| Compound | Symmetry | Case | Method | Result |
|---|---|---|---|---|
| Fe8Mn3Si5 | Pm-3m | point defect Ge_Si (site 3 of 3), 20% Ge-doped | optB86b-vdW | electronic density of states near the Fermi level (within about 0.4 eV) 0.684 states/eV per atom; spin polarization ratio near the Fermi energy 77.67 %; net spin magnetic moment per cell 8.999 μ_B; largest single-site spin moment (m_max) 2.565 μ_B |
| Y2Ga2Se | R-3m | I substituting for Se, 1 in 7 | DFT (r2SCAN) | electronic density of states near the Fermi level (within about 0.4 eV) 0.209 states/eV per atom |